DFT results

r²SCAN gives an O atom (bonded to 3 In and 1 Ga; 2.89 Å from the defect) at an O vacancy holding one H (charge +1; as H on metal; the missing O was bonded to 1 In and 3 Ga; nearest metals Ga at 2.0 Å, Ga at 2.3 Å, Ga at 2.4 Å, In at 2.5 Å and Ga at 3.7 Å) in amorphous InGaZnO₄ (a-InGaZnO₄) (remark: not checked against measurements; a learned potential made the glass; without the cell's charged background, about 0.2 eV higher per unit of positive charge; with the core hole its sign may differ) an initial-state chemical shift of the O 1s binding energy from its mean in the defect-free film of 0.49 eV and a ΔEB(O 1s, initial state) with respect to the same site in the defect-free cell of 0.39 eV.